Ti3ZnN [P63/mmc] by HSE06 => cell volume per atom 13.6 Å³/atom